Q: What does r²SCAN give for NpP in No. 194 (remark: doubtful: it relaxed to a cell whose proportions differ from the given one's by over 8%)?
A: The DOS near E_F (about ±0.2 eV) is 0.321 states/eV per atom, the avg. Fermi velocity v_F is 1.487 10⁵ m/s, the spin polarization near E_F is 99.15 % and the maximum atom-resolved spin moment is 3.899 μB.
As measured, NpP (NaCl type, Fm-3m) has an ordered moment of 1.8 μB (for Np, smaller of two moments in 3+3- structure).

Q: What does PBEsol give for NbCo6Ti5 in Cmmm?
A: The isotropic aggregate V_P is 5.764 km s⁻¹, the aggregate shear-wave velocity V_S is 2.515 km s⁻¹ and the elastic Debye temperature θ_D is 360.2 K.

Q: What does r²SCAN give for Ti4IrNi3 in No. 166 ((0001) in-plane biaxial strain of -1.6%)?
A: The cell length a is 4.193 Å, the length of lattice vector c is 21.40 Å, the ρ is 8.557 g/cm³, the ⟨d_NN⟩ is 2.534 Å, the shortest center-to-vertex distance in the Ir coordination polyhedron is 2.617 Å and the distance from Ir to its farthest first-shell neighbor is 2.906 Å.

Task: estimate the LDA result for Mn2Ir in No. 12 (P = 3 GPa).
Answer: DOS near E_F (about ±0.2 eV) 0.982 states/eV per atom

Q: What does PBEsol give for Pd6InSn2 in C2/m?
A: The DOS near E_F (about ±0.2 eV) is 0.359 states/eV per atom.

Task: estimate the SG4 result for Cu2HgPbS2Te2 in Fmm2.
Answer: mean atomic volume 25.7 Å³/atom

Task: estimate the PBEsol result for CuGa4AlTe8 in No. 111 (+3% strain along [001], no Poisson relaxation).
Answer: median energy of optical excitations 3.030 eV, energy difference ΔE with respect to the unstrained lattice 4.115 meV/atom and uniaxial tensile stress (negative in compression) 1.495 GPa

Task: estimate the vdW-DF2 result for TiWO5 in No. 26.
Answer: calculated electronic band gap 0.67 eV

Q: What does LDA give for ZrSe3 in No. 11 ([001] axis strained uniaxially by +0.8%)?
A: The calculated smallest direct gap is 0.570 eV.

Task: estimate the HSE06 result for Ti4AuTl3 in No. 123.
Answer: DOS near E_F (about ±0.2 eV) 0.642 states/eV per atom

Q: What does MACE-MPA-0 (machine-learned potential) give for ordered ScIn0.5Ga0.5O3 in No. 146 ([11-20] axis strained uniaxially by -0.75%)?
A: The mean atomic volume is 11.8 Å³/atom.

Q: What does HSE06 give for ordered CsCuCdSe1.5S0.5 in No. 8 ([100] axis strained uniaxially by +0.75%)?
A: The electron effective mass is 0.28 m_e.

Task: estimate the EAM (force field) result for Ti2Ta5 in No. 139 (remark: without LO-TO splitting).
Answer: maximum zone-center phonon frequency (no LO-TO splitting) 245 1/cm

Task: estimate the PBEsol result for Mg3Zn3Se4Te2 in No. 156 (in the Mg3Cd3Se4Te2 lattice).
Answer: harmonic mean of the directional hole effective masses 0.409 m_e, modulus of rigidity (Hill average) 18.02 GPa, E_Hill 45.03 GPa, elastic constant C11 56.14 GPa and elastic constant C12 17.72 GPa

Q: What does r²SCAN give for CaLuSi2 in Amm2?
A: The ρ is 5.237 g/cm³, the ⟨d_NN⟩ is 2.695 Å, the cell length a is 3.790 Å, the b-axis lattice constant is 4.315 Å, the length of lattice vector c is 10.52 Å and the mean bond length between the Ca site and its 7 nearest neighbours is 3.023 Å.

Q: What does PET-OMat-S (machine-learned potential) give for MnPt9Au2 in No. 123?
A: The modulus of rigidity (Hill average) is 43.41 GPa, the E_Hill is 121.2 GPa, the elastic constant C11 is 227.8 GPa, the elastic constant C12 is 185.9 GPa, the elastic constant C13 is 171.4 GPa and the elastic constant C33 is 230.3 GPa.

Task: estimate the PBEsol result for Li3VSSe3 in No. 160.
Answer: E_f -0.96 eV atom⁻¹

Q: What does r²SCAN give for Sc4PdAg2Ga in R-3m?
A: The ρ is 6.210 g/cm³, the ⟨d_NN⟩ is 2.891 Å, the cell length a is 4.762 Å, the length of lattice vector c is 23.35 Å and the mean bond length between the Ag site and its 14 nearest neighbours is 3.111 Å.

Q: What does r²SCAN give for Mg5OSe4 in No. 71?
A: The mean atomic volume is 18.1 Å³/atom.

Task: estimate the optPBE-vdW result for Ta4MoRuC2N4 in No. 8.
Answer: mean atomic volume 11.8 Å³/atom

Q: What does TM give for ordered In0.875Ga0.125Se0.5S0.5 in No. 156?
A: The calculated smallest direct gap is 0.813 eV.

Q: What does PBEsol give for Fe2IrZn in No. 65 (all spins aligned parallel)?
A: The mean atomic volume is 12.4 Å³/atom.

Task: estimate the HSE06 result for MgV2B6 in P6/mmm.
Answer: DOS near E_F (about ±0.2 eV) 0.195 states/eV per atom

Q: What does LDA give for Zr4MnCu in No. 123?
A: The DOS near E_F (about ±0.2 eV) is 1.191 states/eV per atom.